Simulation summary

Task: estimate the rev-vdW-DF2 result for Me-amd* + SiH2* formation from SiH2N(C(CH3)(NCH3))(CH3)* on a (111)-oriented Cu surface (Me-amd: N,N'-dimethylacetamidinate) (remark: not checked against measurements).
Answer: reaction energy for separately adsorbed reactants and products 0.59 eV

Q: What does r²SCAN give for a vacancy of O in α-quartz SiO2 (P3221) (net spin 0 μB at charge 0 and 1 μB at charge -1) (remark: the same atoms are lower as another defect; one charge would lose its carrier to a band; from an extrapolated curve; such values missed their lab check)?
A: The lattice relaxation energy in charge state -1, starting from the relaxed structure of charge state 0 is 1.72 eV and the SHR in charge state -1, from the geometry of charge state 0 is 52.

Task: estimate the r²SCAN result for Ti_Si at the (112)[1-10] symmetric tilt grain boundary in C11b WSi2 (areal solute density 1/0.82 nm⁻²) (remark: not checked against measurements; the solute relaxes over 1 Å off that site).
Answer: E_seg at the most stable segregation site, relative to a substitutional site in bulk WSi2 (negative if bound) -1.44 eV

Task: estimate the B2GP-PLYP-D3(BJ)//ωB97X-D3(BJ) result for the gas-phase dissociation Co(C2Me2)(CO)(NO) → Co(C2Me2)(NO) + CO (C2Me2: 2-butyne) (remark: not checked against measurements).
Answer: dissociation energy at 0 K 1.66 eV

Task: estimate the transition-state theory on rev-vdW-DF2//r2SCAN+rVV10 result for RuO4 adsorbed on (110) face of molybdenum with a half monolayer of atomic oxygen adsorbed in threefold hollow positions (2×1 periodicity) (1.12 nm² supercell) (remark: not checked against measurements; includes a rearrangement of the surface; the adsorbed molecule has a nearly broken bond).
Answer: Arrhenius activation energy Ea,des for desorption of the intact molecule, T = 250 °C 6.28 eV, log10(k_des/s⁻¹) for molecular desorption at 150 °C -57.1, log10(k_des/s⁻¹) for molecular desorption at 250 °C -42.8, log10(k_des/s⁻¹) for molecular desorption at 350 °C -33.1 and log10(k_des/s⁻¹) for molecular desorption at 450 °C -26.2

Q: What does r²SCAN give for H_i-C_S in tungstenite (WS2) (P6_3/mmc) (2H polytype, at the measured lattice, charge -1, C3v symmetry, local vibrational mode: the highest of 4, mainly a stretch of C-H)?
A: The single-mode anharmonic fundamental ν01 is 2976 1/cm, the ν_anh(0→2) is 5824 1/cm, the anharmonic fundamental wavenumber with deuterium substituted for hydrogen is 2215 1/cm, the anharmonic isotopic frequency ratio ν_H/νD is 1.343 and the (ν_anh − ν_harm)/ν_harm is -4.1 %.

Q: What does HSE06 ΔSCF on r2SCAN geometries give for Si_N-Al_Si in β-Si3N4 (charge +2, on the N site with 3 Si at 1.73 Å, atom: Al with 4 N at 1.80 to 2.07 Å, part of the defect) (remark: such values missed their lab check, which had only other elements)?
A: The Al 2p core-level shift with respect to Al_Si in the -1 charge state is 3.23 eV.

Q: What does ωB97M-V/SMD//B3LYP-D4 give for aqueous-phase Si–F scission of SiF3-F by NH3 (3 additional explicit water molecules, 1 M etchant, associative mechanism) (remark: this method missed its lab check)?
A: The Gibbs energy of the fourth transition state relative to the separated reactants (Si-F breaks and 3 H transfers, 25 °C) is 10.2 kJ/mol and the G(product complex) − G(separated reactants) at 25 °C is -10.0 kJ/mol.

Task: estimate the r2SCAN + T-matrix and Boltzmann transport result for Sc on C's site in 4H-SiC (P63mc) (4H polytype, hexagonal (h) C site, charge +1, Sc relaxed off the site, like an interstitial beside a vacancy, no free-carrier scattering, 1e20 defects/cm³, 300 K, relaxation-time approximation) (remark: this method missed its lab check on dopants that give free carriers; the defect's scattering is probably a little low).
Answer: frequency below which phonons carry 50% of the heat 2.4 THz and phonon mean free path ℓ at which the normalised accumulated κ is 50% 1900 nm

Q: What does HSE give for the Ni_Al defect in ordered Sc0.125Al0.875N (Cm) (ordered-alloy cell, site 2a, N coordination number 4, mean interatomic distance to these N atoms 1.91 Å)?
A: The distance between Ni and its nearest neighbor N in the -1 charge state is 2.00 Å, the displacement of Ni from the lattice site in charge state -1 is 0.06 Å, the distance between Ni and its nearest neighbor N in the -2 charge state is 2.08 Å and the displacement of Ni from the lattice site in charge state -2 is 0.16 Å.

Q: What does r²SCAN give for a Zn atom (bonded to 4 O; 3.90 Å from the defect) at an O vacancy (charge +2; the missing O was bonded to 4 Zn; nearest metals Zn at 2.4 Å, Zn at 2.5 Å, Zn at 2.5 Å, Zn at 2.7 Å and Zn at 3.6 Å) in amorphous gallium-zinc oxide (1:5 Ga:Zn) (remark: not checked against measurements; a learned potential made the glass; without the cell's charged background, about 0.2 eV higher per unit of positive charge; with the core hole its sign may differ)?
A: The Zn 1s XPS binding energy shift (initial-state approximation) referenced to the mean of all Zn sites in the defect-free film is 0.14 eV and the ΔEB(Zn 1s, initial state) with respect to the same site in the defect-free cell is -0.15 eV.

Task: estimate the LAK with a full core hole on r2SCAN geometries result for an O atom (neighbours Ga at 1.86 Å (which has 5 O), Zn at 1.88 Å (4 O), In at 2.20 Å (5 O); 3.08 Å from the defect) at an O vacancy (charge 0; the missing O was bonded to 3 In; nearest metals In at 1.8 Å, In at 2.0 Å, In at 2.6 Å, Ga at 3.4 Å and Ga at 4.0 Å) in amorphous In-Ga-Zn-O (In:Ga:Zn = 1:2:1) (1 eV broadening, energies calibrated against the measured ZnO peak) (remark: not checked against measurements; a learned potential made the glass; includes a lasting rearrangement of the glass).
Answer: absolute height of the 1st of 4 peaks in the oxygen K-edge absorption spectrum 0.81 Mb, O K-edge XANES peak height (absolute cross section, 2nd of 4 peaks) 0.82 Mb, σ_peak (O K-edge XAS, peak 3 of 4) 0.71 Mb and cross section at the 4th of 4 maxima in the O K-edge XANES 0.59 Mb

Task: estimate the LAK on r2SCAN geometries result for an O atom (bonded to 4 In; 3.82 Å from the defect) at interstitial H (charge -1; as a hydroxyl; nearest metals Zn at 2.4 Å, Ga at 2.5 Å, In at 2.5 Å, In at 2.8 Å and Ga at 3.2 Å) in low-density amorphous InGaZnO4 (5.53 g/cm³) (remark: such values missed their lab check; a learned potential made the glass; metals trap two of the electrons, and in HSE06 such forms are almost never as stable as charge +1; includes a lasting rearrangement of the glass).
Answer: electric quadrupole coupling constant C_Q of the O-17 nucleus -3.46 MHz

Q: What does HSE give for polar orthorhombic (Pca21) Hf0.5Zr0.5O2 with La on 6.25% of the cation sites, Al on 6.25% of the cation sites and compensating vacancies on 3.12% of the O sites (stress-free, one quasi-random Hf14Zr14La2Al2O62 cell) (remark: not checked against measurements; the polar phase is strongly distorted)?
A: The lattice parameter a is 5.272 Å, the lattice constant b is 5.067 Å and the lattice constant c is 5.108 Å.

Q: What does B3LYP-D4/C-PCM give for the first intermediate in the aqueous cleavage of the Si-H bond of Si(OSiH3)(SiH3)(OH)-H (a cluster model of silicon with oxygen) by OH⁻ (3 further explicit waters, etchant at 1 mol/L, associative path; at this point: adduct)?
A: The Si(central)–H(leaving) bond length is 1.498 Å.

Task: estimate the r2SCAN+rVV10 result for the reaction Mo(NMe2)4 → Mo(NMe2)3* + NMe2* (opening one of the surface's Si-Si bonds; Mo(NMe2)4 = tetrakis(dimethylamido)molybdenum) on Si(100)-(2×1), with one H on each dimer atom (1.18 nm² cell) (remark: this method missed its lab check on barriers; a higher saddle may lie on the way; a structure isn't fully relaxed; an electron probably moves on adsorption; an unconfirmed saddle).
Answer: activation energy from the adsorbed state 1.03 eV

Task: estimate the r2SCAN+rVV10 result for wurtzite Zn0.67Mg0.33O doped with 4.17% Ca on the cation sites (zero external stress, random alloy modelled by one Zn30Mg16Ca2O48 SQS).
Answer: effective coordination of O atoms 3.9 and mean bond length of oxygen atoms 1.974 Å

Task: estimate the r2SCAN on r2SCAN+rVV10 geometries result for an O atom (bonded to C and Si) of gaseous ethoxytrimethylsilane (SiMe3(OEt)) (isolated molecular species).
Answer: ground-state QTAIM charge of O -1.40 e and net Bader charge of the core-ionized oxygen atom, core-hole charge included -0.78 e

Task: estimate the RPBE on PBEsol geometries result for Mn_Ir at the 1/2⟨110⟩ edge dislocation in Ir (Fm-3m) (b = 1/2⟨110⟩, line direction ⟨112⟩, slip plane (111), defect spacing of 9.4 Å along the line) (remark: the same calculation in r2SCAN missed its lab check in other metals).
Answer: binding energy to the dislocation (positive = attractive) 0.30 eV

Q: What does r²SCAN give for interstitial H near the interface of amorphous SiO2 on amorphous InGaZnO4 (model 2) (1.5 Å into the amorphous SiO2 from interface 1, bonded to 1 O at charge +1, bonded to 1 O at charge -1, Fermi level at the VBM of amorphous InGaZnO4, against H2 molecules) (remark: one site in one model; its depth differs with its charge; not checked against measurements)?
A: The E^f (q = +1) is -2.31 eV.

Task: estimate the ωB97M-V//ωB97X-D3(BJ) result for the gas-phase dissociation nPrCHO⁺ → CH3CH2CHCHO + H⁺ (parent molecule: butanal) (remark: not checked against measurements).
Answer: ΔE of dissociation at 0 K 7.53 eV

Task: estimate the RPBE ΔSCF on r2SCAN+rVV10 geometries result for an S atom (bonded to 3 O and C) of intact adsorbed MeSO3H on bare (100) face of TiN (adsorbed at an areal density of 0.86/nm²) (remark: not checked against measurements; at best metastable, as a reacted form is lower).
Answer: core-level S 2p3/2 binding-energy shift (relative to S bonded to 3 O and C in gaseous MeSO3H, after adding the adsorbate-free surface's work function) -2.46 eV

Task: estimate the RPBE result for GaAs (F-43m) (under a constant hydrostatic pressure of 8 GPa, in tension along [111], other stresses relaxed, stress and strain counted from the hydrostatic state).
Answer: true stress σ at a tensile strain of 25% 17.5 GPa

Q: What does r2SCAN-D4/SMD//B3LYP-D4 give for the splitting of the Si–Si bond of the Si model cluster Si(SiH3)(OH)2-SiH3 by HF acting with HCl under aqueous conditions (1 M pre-complexed etchant, +3 explicit H2O, associative route) (remark: this method missed its lab check)?
A: The Gibbs energy of activation at 25 °C taken as the largest increase from the reactants or any preceding minimum is 87.0 kJ/mol and the lg(k/s⁻¹) per bond from Eyring theory at 25 °C and c(preassociated etchant) = 1 mol/L is -2.5.